Tetrakis(tert-butoxo)hafnium adsorbed on a full inhibitor layer of butanethiol (bound by BuSH → C4H9* + S* + ½ H2; 2.7 per nm²) on clean W(110) surface (1.48 nm² supercell, gas pressure 10 Pa) was studied in transition-state theory on rev-vdW-DF2//r2SCAN+rVV10 (remark: not checked against measurements; the inhibitors move aside, over an unknown barrier; with estimated vibrations), where its log10(equilibrium coverage) of the molecularly adsorbed species at 250 °C, as a fraction of sites and with reactions neglected equals -10.2.
Bis(ethylcyclopentadienyl)ruthenium adsorbed on a full inhibitor layer of methanesulfonic acid (bound by MeSO3H + OH* → CH3SO3* + H2O; 0.7 per nm²) on SiOCH model surface of methylated a-SiO₂ (2.8 Si-CH₃/nm², 1.4 OH/nm²) (1.45 nm² supercell, gas pressure 10 Pa) was studied in transition-state theory on optB88-vdW//r2SCAN+rVV10 (remark: not checked against measurements; one patch of a glass that a learned potential made; the slab may have a lower form; with estimated vibrations), where its log10(equilibrium coverage) of the molecularly adsorbed species at 250 °C, as a fraction of sites and with reactions neglected equals -6.8.
(dimethylamino)trimethylsilane adsorbed on clean Co(0001) surface (0.84 nm² supercell, gas pressure 10 Pa) was studied in transition-state theory on optB88-vdW//r2SCAN+rVV10 (remark: not checked against measurements), where its log10(equilibrium coverage) of the molecularly adsorbed species at 250 °C, as a fraction of sites and with reactions neglected equals -5.4.
Bis(ethylcyclopentadienyl)ruthenium adsorbed on a full inhibitor layer of pivalic acid (bound by tBuCOOH → C5H9O2* + ½ H2; 3.4 per nm²), less one molecule per cell, on clean Cu(111) surface (1.48 nm² supercell, gas pressure 10 Pa) was studied in transition-state theory on rev-vdW-DF2//r2SCAN+rVV10 (remark: not checked against measurements; the inhibitors move aside, over an unknown barrier; with estimated vibrations), where its log10(equilibrium coverage) of the molecularly adsorbed species at 250 °C, as a fraction of sites and with reactions neglected equals -11.5.
Within transition-state theory on HSE06-D3(BJ)//r2SCAN+rVV10, H2O adsorbed on a full inhibitor layer of acetic acid (bound by AcOH + OH* → C2H3O2* + H2O; 4.5 per nm²) on hydroxylated m-ZrO₂(1̄11) with 4.5 bridging OH/nm² (1.33 nm² supercell, gas pressure 10 Pa) (remark: r2SCAN+rVV10 missed its lab check on layers' densities and losses) is found to have a log10(equilibrium coverage) of the molecularly adsorbed species at 250 °C, as a fraction of sites and with reactions neglected of -1.9.
Within transition-state theory on HSE06-D3(BJ)//r2SCAN+rVV10, H2 adsorbed on amorphous Si3N4 with 4.3 NH2 and 4.3 NH per nm², carrying the product of N-H* + Mo(NtBu)2(NMe2)2 → N-Mo(NtBu)2(NMe2)* + HNMe2 (2.33 nm² cell, gas at 10 Pa) (remark: not checked against measurements; one patch of a glass that a learned potential made; the slab has a lower form) is found to have a log10(equilibrium coverage) of the molecularly adsorbed species at 250 °C, as a fraction of sites and with reactions neglected of -7.5.
TiI4 adsorbed on Si(100)-(2×1), with one H on each dimer atom (1.18 nm² cell, gas at 10 Pa) was studied in transition-state theory on rev-vdW-DF2//r2SCAN+rVV10 (remark: not checked against measurements), where its log10(equilibrium coverage) of the molecularly adsorbed species at 250 °C, as a fraction of sites and with reactions neglected equals -9.9.
Bis(tert-butylimido)bis(dimethylamido)molybdenum adsorbed on a full inhibitor layer of bis(dimethylamino)dimethylsilane (bound by SiMe2(NMe2)2 → SiC4H12N* + C2H6N*; 1.1 per nm²) on bare (100) face of TiN (1.78 nm² supercell, gas pressure 10 Pa) was studied in transition-state theory on r2SCAN+rVV10 (remark: not checked against measurements; with estimated vibrations), where its log10(equilibrium coverage) of the molecularly adsorbed species at 250 °C, as a fraction of sites and with reactions neglected equals -8.0.
Within transition-state theory on r2SCAN+rVV10, bis(tert-butylimido)bis(dimethylamido)molybdenum adsorbed on clean TiSi₂(001) with the C54 structure (1.57 nm² supercell, gas pressure 10 Pa) (remark: not checked against measurements; includes a rearrangement of the surface; the adsorbed molecule has a nearly broken bond; the slab has a lower form) is found to have a log10(equilibrium coverage) of the molecularly adsorbed species at 250 °C, as a fraction of sites and with reactions neglected of 0.0.
Within transition-state theory on HSE06-D3(BJ)//r2SCAN+rVV10, H2 adsorbed on a full inhibitor layer of pyrrole (bound by pyrrole + OH* → C4H4N* + H2O; 2.7 per nm²) on amorphous Al₂O₃ with 7.2×10¹⁴ OH/cm² (1.11 nm² supercell, gas pressure 10 Pa) (remark: r2SCAN+rVV10 missed its lab check on layers' densities and losses; one patch of a glass that a learned potential made; the slab has a lower form) is found to have a log10(equilibrium coverage) of the molecularly adsorbed species at 250 °C, as a fraction of sites and with reactions neglected of -8.1.
Within transition-state theory on rev-vdW-DF2//r2SCAN+rVV10, tricarbonyl(trimethylenemethane)ruthenium adsorbed on a full inhibitor layer of bis(dimethylamino)dimethylsilane (bound by SiMe2(NMe2)2 → SiC6H17N2* + ½ H2; 1.2 per nm²) on clean Pt(111) surface (1.67 nm² supercell, gas pressure 10 Pa) (remark: not checked against measurements; with estimated vibrations) is found to have a log10(equilibrium coverage) of the molecularly adsorbed species at 250 °C, as a fraction of sites and with reactions neglected of -0.1.
Within transition-state theory on optB88-vdW//r2SCAN+rVV10, (cyclopentadienyl)tris(dimethylamido)hafnium adsorbed on a full inhibitor layer of benzotriazole (bound by benzotriazole → C6H5N3*; 1.9 per nm²), less one molecule per cell, on clean Ru(0001) surface (1.57 nm² supercell, gas pressure 10 Pa) (remark: not checked against measurements; with estimated vibrations) is found to have a log10(equilibrium coverage) of the molecularly adsorbed species at 250 °C, as a fraction of sites and with reactions neglected of -6.2.
(dimethylamino)trimethylsilane adsorbed on amorphous Si₂N₂O surface terminated with 1.7 NH₂, 3.4 OH and 3.4 NH groups per nm² (1.18 nm² supercell, gas pressure 10 Pa) was studied in transition-state theory on rev-vdW-DF2//r2SCAN+rVV10 (remark: not checked against measurements; one patch of a glass that a learned potential made; the slab has a lower form), where its log10(equilibrium coverage) of the molecularly adsorbed species at 250 °C, as a fraction of sites and with reactions neglected equals -7.8.
Bis(ethylbenzene)molybdenum adsorbed on a full inhibitor layer of butanethiol (bound by BuSH → C4H9S* + ½ H2; 5.9 per nm²), less one molecule per cell, on clean Mo(110) surface (1.54 nm² supercell, gas pressure 10 Pa) was studied in transition-state theory on optB88-vdW//r2SCAN+rVV10 (remark: not checked against measurements; a structure isn't fully relaxed; with estimated vibrations), where its log10(equilibrium coverage) of the molecularly adsorbed species at 250 °C, as a fraction of sites and with reactions neglected equals -7.1.
1,2,4-triazole adsorbed on amorphous HfO₂ with 6.7×10¹⁴ OH/cm² (1.19 nm² supercell, gas pressure 10 Pa) was studied in transition-state theory on r2SCAN+rVV10 (remark: not checked against measurements; one patch of a glass that a learned potential made), where its log10(equilibrium coverage) of the molecularly adsorbed species at 250 °C, as a fraction of sites and with reactions neglected equals -0.1.
Bis(ethylcyclopentadienyl)ruthenium adsorbed on a full inhibitor layer of butanethiol (bound by BuSH + OH* → C4H9S* + H2O; 5.6 per nm²), less one molecule per cell, on Cu₂O(100) with a bridging OH density of 5.6 nm⁻², as a model of the native oxide on Cu (1.43 nm² supercell, gas pressure 10 Pa) was studied in transition-state theory on r2SCAN+rVV10 (remark: not checked against measurements; with estimated vibrations), where its log10(equilibrium coverage) of the molecularly adsorbed species at 250 °C, as a fraction of sites and with reactions neglected equals -8.3.